{"compound": "Ru5Pt", "space_group": "#59", "system": "-0.75% (001) biaxial strain", "method": "r2SCAN", "longest Ru–X distance (X = first-shell neighbor) [Å]": 2.738, "out-of-plane strain ε_⊥ for the (001) orientation [%]": 0.530}
{"compound": "marcasite-type RuP2", "space_group": "Pnnm", "system": "at 12 GPa", "method": "PBEsol", "longest Ru–X distance (X = first-shell neighbor) [Å]": 2.332, "ΔV/V [%]": -5.103}
{"compound": "Ru3NiCuAl3", "space_group": "Amm2", "system": "+1% biaxial strain in the (001) plane", "method": "PBE", "longest Ru–X distance (X = first-shell neighbor) [Å]": 3.045, "out-of-plane strain ε_⊥ for the (001) orientation [%]": -0.719}
{"compound": "RuNi3Si8", "space_group": "#65", "system": "+1% (001) biaxial strain", "method": "PBEsol", "longest Ru–X distance (X = first-shell neighbor) [Å]": 2.410, "out-of-plane strain ε_⊥ for the (001) orientation [%]": -0.937}
{"compound": "Sr6Ru2ZnO12", "space_group": "#12", "system": "9 GPa", "method": "PBE", "longest Ru–X distance (X = first-shell neighbor) [Å]": 2.038, "ΔV/V [%]": -6.427}
{"compound": "Ru2GeSi", "space_group": "#31", "system": "+0.5% (001) biaxial strain", "method": "PBEsol", "longest Ru–X distance (X = first-shell neighbor) [Å]": 2.526, "out-of-plane strain ε_⊥ for the (001) orientation [%]": -0.419}
{"compound": "marcasite-type ruthenium diarsenide", "system": "+2% (001) biaxial strain", "method": "PBE", "longest Ru–X distance (X = first-shell neighbor) [Å]": 2.519, "out-of-plane strain ε_⊥ for the (001) orientation [%]": -0.976}
{"compound": "RuCoNi", "space_group": "C2/m", "system": "+1.5% uniaxial strain along [010]", "method": "r2SCAN", "longest Ru–X distance (X = first-shell neighbor) [Å]": 2.697}
{"compound": "V3RuCo2Si3", "space_group": "#44", "system": "-2.4% (001) biaxial strain", "method": "PBEsol", "longest Ru–X distance (X = first-shell neighbor) [Å]": 2.487, "out-of-plane strain ε_⊥ for the (001) orientation [%]": 2.658}
{"compound": "RuFe6", "space_group": "#12", "system": "uniaxial strain ε = +1.5% along [010]", "method": "PBEsol", "longest Ru–X distance (X = first-shell neighbor) [Å]": 2.857, "average transverse strain [%]": -0.413}
{"compound": "Hf3Ru2CoAs3", "space_group": "#38", "system": "+0.75% (001) biaxial strain", "method": "PBE", "longest Ru–X distance (X = first-shell neighbor) [Å]": 3.054, "out-of-plane strain ε_⊥ for the (001) orientation [%]": -0.668}
{"compound": "RuCu3Al8", "space_group": "C222", "system": "-1% biaxial strain in the (010) plane", "method": "LDA", "longest Ru–X distance (X = first-shell neighbor) [Å]": 2.545, "out-of-plane strain ε_⊥ for the (010) orientation [%]": 0.912}
{"compound": "TiTaNb5Ru7", "space_group": "#38", "method": "PBE", "longest Ru–X distance (X = first-shell neighbor) [Å]": 3.125}
{"compound": "Ti3TaNb4Ru8", "space_group": "#99", "system": "16 GPa", "method": "r2SCAN", "remark": "doubtful", "longest Ru–X distance (X = first-shell neighbor) [Å]": 3.322}
{"compound": "GdLaRu4Si4", "space_group": "Cmmm", "method": "PBEsol", "longest Ru–X distance (X = first-shell neighbor) [Å]": 2.374}
{"compound": "RuPdNi2Ge4", "space_group": "Pm", "system": "+2.25% biaxial strain in the (100) plane", "method": "PBE", "longest Ru–X distance (X = first-shell neighbor) [Å]": 2.588, "out-of-plane strain ε_⊥ for the (100) orientation [%]": -2.422}
{"compound": "RuNiSi2", "space_group": "#4", "system": "uniaxial strain ε = -3% along [001]", "method": "PBEsol", "longest Ru–X distance (X = first-shell neighbor) [Å]": 2.906, "average transverse strain [%]": 1.010}
{"compound": "RbRu2Ge2", "space_group": "Fddd", "system": "-1% biaxial strain in the (100) plane", "method": "PBE", "longest Ru–X distance (X = first-shell neighbor) [Å]": 2.441, "out-of-plane strain ε_⊥ for the (100) orientation [%]": 1.404}
{"compound": "RuVO4", "space_group": "P21/c", "system": "+1% biaxial strain in the (001) plane", "method": "PBEsol", "longest Ru–X distance (X = first-shell neighbor) [Å]": 2.006, "out-of-plane strain ε_⊥ for the (001) orientation [%]": -0.893}
{"compound": "RuCo7", "space_group": "#38", "system": "uniaxial strain ε = -1% along [010]", "method": "PBE", "longest Ru–X distance (X = first-shell neighbor) [Å]": 2.572, "average transverse strain [%]": 0.221}
{"compound": "Ru2Br3I3", "space_group": "#38", "system": "+1.2% (100) biaxial strain", "method": "PBE+D3(BJ)", "longest Ru–X distance (X = first-shell neighbor) [Å]": 2.984, "out-of-plane strain ε_⊥ for the (100) orientation [%]": -0.276}
{"compound": "RuNiGe2", "space_group": "P21", "system": "at 4 GPa", "method": "PBE", "longest Ru–X distance (X = first-shell neighbor) [Å]": 3.017, "ΔV/V [%]": -2.378}
{"compound": "RuWO5", "space_group": "#38", "method": "PBEsol", "longest Ru–X distance (X = first-shell neighbor) [Å]": 2.103}
{"compound": "Ru2NbVN4", "space_group": "#8", "system": "+2.4% (001) biaxial strain", "method": "PBE", "longest Ru–X distance (X = first-shell neighbor) [Å]": 2.417, "out-of-plane strain ε_⊥ for the (001) orientation [%]": -2.102}